## GaAlAs2 (P-4m2) with Si on 3.12% of the As sites (6.8×10²⁰ cm⁻³), ordered alloy, periodic array of neutral dopants, at the undoped r2SCAN lattice, no spin-orbit coupling
LAK on r2SCAN geometries results
remark: not checked against measurements
hole Fermi energy Ev − EF of the undoped host at equal hole density in the rigid-band approximation: 0.185 eV
Fermi-level density of states N(EF) for the same number of holes in rigid host bands: 5.9e+21 per eV per cm³

## TiSi₂O₆ with an amorphous structure, one Cl2 molecule, at one cell's bottleneck, in a ring of 2 Ti, 4 Si and 6 O atoms, centred 2.27 Å from the nearest atom of the undisturbed glass, closest contact Cl to O 2.69 Å
r2SCAN+rVV10 results
remark: a learned potential made the glass; bonds of the glass change; for the intact gas, which may also react with the glass
jump length across the barrier: 6.5 Å
maximum net displacement of a glass atom in the jump over the barrier: 0.6 Å
single-hop migration barrier from the shallower site (coarser settings): 1.71 eV
Em of that single hop from its lower-energy site (coarser settings): 1.99 eV

## a Ga vacancy near the interface of Si3N4 on the polar faces of Al0.25Ga0.75N, 0.7 Å into the Al0.25Ga0.75N from interface 1, the metal face, (0001), of Al0.25Ga0.75N against Si3N4, at a site bonded to 4 N
hybrid DFT (HSE06) results
remark: one site in one model; includes a wider rearrangement of the stack; this method missed its lab check
effective U for charge state +1: 1.99 eV
effective U for charge state 0: -1.05 eV

## SiH₃N(CH₃)₂(ads) → N(CH₃)₂(ads) + SiH₃(ads) on Si-terminated WSi₂(112) (tetragonal phase) precovered with 14.5×10¹⁴ F atoms/cm², A = 1.24 nm²
harmonic transition-state theory on rev-vdW-DF2 results
remark: this method missed its lab check on clean surfaces' barriers; the layer has a lower arrangement that the search missed; the barrier may be too high, as the path starts above the reactants' lowest state; the surface itself rearranges; the layer rearranges into a higher form than its reference, and a lower one may exist; may include a further rebuilding of the surface; may be too fast, as any rise to the separated fragments isn't counted
log10 of the reactive sticking coefficient at 300 °C, neglecting site blocking by the layer: -23.4

## additional F atom in a-Ru₇₂B₂₈, mean over sampled cells, zero-point vibrations neglected
RPBE on rescaled r2SCAN geometries results
remark: not checked against measurements; for H in metallic glasses such barriers are mostly above the measured ones; a learned potential made the glass
per-atom activation energy of the permeation coefficient with F₂ gas as the reference state: 1.87 eV

## hydroxylated α-cristobalite SiO₂(101) (single silanols, 4.9 OH/nm²), band of the rock of CH3 bonded to N (mixed with the antisymmetric N-C stretch of CH3 bonded to N; the 4th highest in wavenumber of 4 such; one mode per cell) at the reacting site after the step O-SiMe3* + SiH(NMe2)3 → O-SiH(NMe2)2* + SiMe3(NMe2) (earlier: SiMe3(NMe2) binds at O-H and loses NMe2 as HNMe2), simulation cell of 1.6 nm²
rev-vdW-DF2 results
remark: such values missed their lab check in r2SCAN+rVV10; the product may have lower forms
harmonic wavenumber: 1043 cm⁻¹

## a-In–Ga–Zn–O with cation ratio In:Ga:Zn = 2:1:3, O atom (bonded to 4 Zn; 3.42 Å from the defect) at an O vacancy (charge 0; the missing O was bonded to 2 In and 2 Zn; nearest metals In at 1.3 Å, Zn at 2.1 Å, In at 2.4 Å, Zn at 3.1 Å and Zn at 3.1 Å)
LAK on r2SCAN geometries results
remark: such values missed their lab check; a learned potential made the glass
¹⁷O QCC (C_Q): 2.45 MHz

## a-In–Ga–Zn–O with cation ratio In:Ga:Zn = 3:2:1, O atom (bonded to 2 In, 1 Ga and 1 Zn; 3.76 Å from the defect) at interstitial H (charge -1; as a hydroxyl; nearest metals Ga at 2.4 Å, In at 2.7 Å, Ga at 2.8 Å, Ga at 3.0 Å and Ga at 3.0 Å)
LAK on r2SCAN geometries results
remark: such values missed their lab check; a learned potential made the glass; metals trap two of the electrons, and in HSE06 such forms are almost never as stable as charge +1
¹⁷O QCC (C_Q): 2.49 MHz

## amorphous In-Ga-O with In:Ga = 1:2, In atom (bonded to 5 O at 2.06 to 2.21 Å), quenched, defect-free, sample ID 3
LAK on r2SCAN geometries results
remark: such values missed their lab check, which had only other elements; a learned potential made the glass
¹¹⁵In quadrupole coupling C_Q (eQV_zz/h): -118 MHz

## Al1 Ru1 (Pm3̄m), Ti_Al-N_i pair, CsCl-type structure, 108-site supercell
DFT (r2SCAN) results
remark: not checked against measurements; only an order of magnitude, with no vibrational entropy
equilibrium log₁₀[c_pair/(c1 c2)] in dilute solution at 100 °C (c1 and c2 for unpaired atoms, all concentrations per host atom): 5.5
equilibrium log₁₀[c_pair/(c1 c2)] in dilute solution at 400 °C (c1 and c2 for unpaired atoms, all concentrations per host atom): 3.3

## aqueous cleavage of the Si-O bond of Si(OH)3-OC2H5 (a cluster model of deposited SiO2) by HF with H3O⁺, 3 more waters included explicitly, 1 mol dm⁻³ etchant with its components already associated, proceeds associatively
ωB97M-V/C-PCM//B3LYP-D4 results
remark: this method missed its lab check
ΔG of the reactant complex vs. separated reactants (25 °C): 26.1 kJ mol⁻¹
Gibbs free energy of the first transition state (Si-F bond formation and 3 H transfers) relative to the separated reactants at 25 °C: 65.2 kJ mol⁻¹
ΔG(INT) vs. separated reactants (adduct, 25 °C): 7.0 kJ mol⁻¹
ΔG_TS2 relative to the free reactants (Si-O breaking, T = 25 °C): 9.0 kJ mol⁻¹
G(product complex) − G(separated reactants) at 25 °C: -6.8 kJ mol⁻¹

## amorphous In-Ga-O with In:Ga = 2:1, O atom (bonded to 3 In and 1 Ga; 3.99 Å from the defect) (the lower in coupling of 2 such) at interstitial H (charge -1; as H on metal; nearest metals Ga at 1.6 Å, In at 2.5 Å, In at 2.8 Å, In at 3.0 Å and Ga at 3.2 Å)
DFT (r2SCAN) results
remark: such values missed their lab check; a learned potential made the glass; usually not the lowest form at this charge
¹⁷O QCC (C_Q): -2.95 MHz
electric-field-gradient (EFG) asymmetry η: 0.46